First-principles data

[HSE06] HfSiO4 in I41/amd, Ru on Si's site (remark: less sure for a partly filled d or f shell; the host's gap may be too narrow): double donor level (2+/1+) above E_v = 1.32 eV, double donor level (2+/1+) below E_c = 5.93 eV, double acceptor level (1-/2-) above E_v = 5.39 eV, double acceptor level (1-/2-) below E_c = 1.85 eV, triple acceptor level (2-/3-) above E_v = 5.64 eV, triple acceptor level (2-/3-) below E_c = 1.60 eV
[r2SCAN ΔSCF on r2SCAN+rVV10 geometries] (0001)-oriented hexagonal La2O3 with a hydroxylated surface carrying 10.0 OH sites per nm², N atom (in C7H12NOZr; bonded to 2 C and Zr; accepting an H bond from O) of the adsorbed product of the step O-Zr(C5H5)(NMe2)2* + H2O → O-Zr(C5H5)(NMe2)(OH)* + HNMe2 (earlier: ZrCp(NMe2)3 binds at O-H and loses NMe2 as HNMe2), at a coverage of 0.83/nm² (remark: its lab check passed, but had no case like this; one of several forms of this termination; the surface is metastable, as it has a lower form; the product may have lower forms; a little less sure, as it converged slowly): N 1s BE (vs. E_vac of the adsorbate-free surface, one-point calibration to experiment) = 400.91 eV
[binary-encounter-Bethe (BEB) theory on G0W0 levels//ωB97X-D3(BJ)] gaseous ZrCl3(NiPr2), name: trichloro(diisopropylamido)zirconium (remark: not checked against measurements): total ionisation cross section σ_ion for 70 eV electrons = 33.9 Å², total ionisation cross section σ_ion for 100 eV electrons = 32.7 Å², total ionisation cross section σ_ion for 200 eV electrons = 25.7 Å², total ionisation cross section σ_ion for 500 eV electrons = 14.9 Å², total ionisation cross section σ_ion for 1000 eV electrons = 8.97 Å²
[BEEF-vdW on rescaled rev-vdW-DF2 geometries] inward diffusion of N at the Si-terminated tetragonal WSi2(112) surface, 1.2 N atoms/nm², from its most stable site up to 2.15 Å deep to that 2.15 to 4.3 Å deep (remark: not checked against measurements; not the effective barrier, as the route passes a lower minimum that would trap the atom): transition-state energy relative to the initial state, excluding zero-point energy = 1.26 eV